First-principles data

(11$\bar{2}$0) Cu$_3$NiCo$_2$ surface (P3m1, no. 156), 7.4 Å film by HSE (remark: doubtful: it includes the strain energy of another functional's geometry) → γ$_{surf}$ 1.5 J/m2
(100) RbIO$_2$F$_2$ surface (Pca2$_1$, no. 29), 12.7 Å film by r2SCAN+rVV10 → γ$_{surf}$ 0.3 J/m2